Q: What does DD-PBE0 on HSE06 geometries give for Hf on Al's site next to Zr on Al's site in wurtzite AlN in P63mc (charge -1, spin 1/2, about Cs symmetry, nucleus: Al with 4 N at 1.83 to 1.90 Å, 3.22 Å from the atom with the most spin, mean of 2 alike) (remark: the isotropic part lacks core polarization)?
A: The ²⁷Al Fermi contact coupling A_iso is 23.3 MHz and the ²⁷Al dipolar hyperfine coupling b (A_∥ = a_iso + 2b) is 1.35 MHz.